Crystal  Space group  Case  Method  Strain energy E_s [meV atom⁻¹]  Average in-plane stress (tensile positive) [GPa]
NiPdAg2O4  P2/m  +1% biaxial strain in the (001) plane  GGA-PBEsol  1.342  1.715